r2SCAN predicts that F at a vacancy trap on the Si sublattice of nickel disilicide [Fm-3m] (F coordinated by 1 Si and 1 Ni) (remark: not checked against measurements) has a binding energy of interstitial F to the vacancy (positive if they attract, without zero-point energy) of 1.20 eV and a binding energy of interstitial F to the vacancy (positive if they attract, with zero-point energy) of 1.18 eV.